DFT results

Calculations on Ca2SnTe3 (space group P-3m1) with HISS yield a theoretical smallest direct gap of 1.973 eV and a hole mass (harmonic mean over directions) of 0.391 m_e.

With r²SCAN+D3(BJ), we obtain for a 2D slab of PbCdBr$_{2}$I$_{2}$ (space group C2/m, No. 12) (2-layer) an electron affinity of 3.64 eV.

With DFT (LDA), we obtain for Pd4AgZn5 (space group P4/mmm) a density of states within about 0.4 eV of the Fermi level of 0.261 states/eV per atom.

With DFT (PBEsol), we obtain for a (11-20) film of LiSn3BiTe5 (about 9 Å thick (on the ordered crystal's own axes), with Ge for the outermost Sn) a mean distance to the nearest neighbour of 2.819 Å, a height between the outermost atoms of 6.790 Å and a distance from a replaced site to the nearest atom of the rest of the film of 2.728 Å.

Calculations on In$_{6}$Al$_{7}$ (space group R-3m, No. 166) with DFT (r2SCAN) (remark: doubtful: the cell may not be fully relaxed) yield a lattice constant a of 5.597 Å and a lattice constant c of 30.02 Å.

Calculations on a (101)-oriented surface of Cs$_{2}$VCl$_{4}$Br$_{2}$ (space group I4/mmm, No. 139) (11.9 Å thick film) with DFT (r2SCAN) yield a net magnetic moment of 0.11 μB/atom.

With DFT (r2SCAN), we obtain for a (100)-oriented surface of ordered In$_{0.5}$Al$_{0.5}$Se (space group P-1, No. 2) (14.8 Å thick film) an electron affinity of 3.75 eV.

With r²SCAN+SOC, we obtain for a (110)-oriented surface of TiPdZnAl (space group F-43m, No. 216) (10.9 Å thick film) a work function of 4.49 eV.

With r²SCAN+rVV10, we obtain for a neutral $\mathrm{Ni_{Ag}}$ center in Ag$_{2}$Cu$_{3}$NiSn$_{2}$ (space group Pmm2, No. 25) (relative to the pure elements, supercell of 32 atoms) a formation energy of -0.32 eV.

With hybrid DFT (HSE06), we obtain for the (001) surface of ScAu2Si (space group Cmcm) (10.4 Å film) a density of states within about 0.2 eV of the Fermi level of 0.405 states/eV per atom.

With DFT (PBEsol), we obtain for a (100)-oriented surface of ordered In$_{2}$S$_{1.5}$Se$_{1.5}$ (space group C2, No. 5) (9.8 Å thick film) an ionization energy of 5.89 eV.

Calculations on HgZn4S4Se (space group R3m) with optB88-vdW yield a theoretical widest gap near the Fermi level of 0.759 eV and a theoretical gap between filled and empty levels of 0.759 eV.